GGA-PBEsol run on TiO2:Zn,W (rutile, 1 Zn_Ti + 1 W_Ti in 16 f.u.), lowest-energy configuration found, zero stress, Fmm2, ideal rutile axes a ≤ b (remark: not checked against measurements; its symmetry isn't settled; undoped rutile TiO2 comes out much too soft; includes local shifts around the defects) finished: average polar displacement of Ti along a = 0.000 Å, average b-axis polar displacement of titanium atoms = 0.000 Å, average polar displacement of Ti along c = 0.013 Å
r2SCAN+rVV10 run on Pb-substituted perovskite CaTiO3 (1 Pb on Ca sites per 8 formula units), at zero stress, Pm phase, pseudocubic a ≤ b ≤ c (remark: not checked against measurements; the perovskite cell's tilts and polarity may come from its cation order; includes local shifts around the defects) finished: average polar displacement of Ti along a = 0.000 Å, average b-axis polar displacement of titanium atoms = 0.044 Å, average polar displacement of Ti along c = 0.048 Å